Calculated properties

crystal & symmetry & system & functional & net magnetic moment [μB/atom] \\
\hline
ReF6 & R-3 & at 1 GPa & DFT (LDA) & 0.1 \\
rhombohedral MgLa$_2$CoO$_6$ & R$\bar{3}$ & uniaxial strain ε = +1.6% along [0001] & optB86b-vdW & 0.1 \\